DFT results

Within DFT-PBE, NiS [P63/mmc] (on the lattice of NiSe) is found to have a net spin moment of 0.00 μB per atom.
AlCo2Ag intermetallic [#123] was studied in DFT (LDA), where its net spin moment equals 0.46 μB per atom.